Computed values

A neutral H interstitial in Rb2Pt3S4 (Fmmm) (36-atom cell) was studied in hybrid DFT (HSE06) (remark: doubtful), where its calculated widest gap near the Fermi level equals 1.125 eV.
rhombohedral MgPbF<sub>6</sub> (R-3, No. 148) was studied in GW (G₀W₀@HSE06) (remark: doubtful), where its calculated widest gap near the Fermi level equals 7.644 eV.
SrCaGe (P31m) was studied in hybrid DFT (HSE06), where its calculated widest gap near the Fermi level equals 0.212 eV and its calculated gap between filled and empty levels equals 0.212 eV.
A neutral Ar interstitial in TlAlMo2O8 (P-3m1) (36-atom cell) was studied in hybrid DFT (HSE06), where its calculated widest gap near the Fermi level equals 5.269 eV and its calculated gap between filled and empty levels equals 5.269 eV.
A neutral Sn antisite on the Te site (Sn<sub>Te</sub>) (site 4 of 4) in monoclinic ordered Sn<sub>0.25</sub>Ge<sub>0.75</sub>Te (Pm, No. 6) (32-atom cell) was studied in hybrid DFT (HSE06), where its calculated widest gap near the Fermi level equals 0.301 eV and its calculated gap between filled and empty levels equals 0.000 eV.
Within r2SCANh, O substituting for F (next to 1 Sc) in ScAg2CoF7 (Imma) (1 in 28) (remark: not the ground state) is found to have a calculated widest gap near the Fermi level of 2.299 eV, a net spin moment of the cell of 13 μB and a largest spin moment on one atom of 2.871 μB.
Within SCAN+rVV10, rhombohedral Zn<sub>2</sub>CrAl<sub>3</sub>O<sub>8</sub> (R-3m, No. 166) is found to have a calculated widest gap near the Fermi level of 3.563 eV and a calculated gap between filled and empty levels of 3.563 eV.
Within hybrid DFT (HSE06), substitutional Mo (Mo<sub>Ge</sub>) in germanium-I (1 in 54) (remark: doubtful: the step to a band edge, which was taken from another method's bands, may not hold here) is found to have a calculated widest gap near the Fermi level of 0.881 eV and a calculated gap between filled and empty levels of 0.881 eV.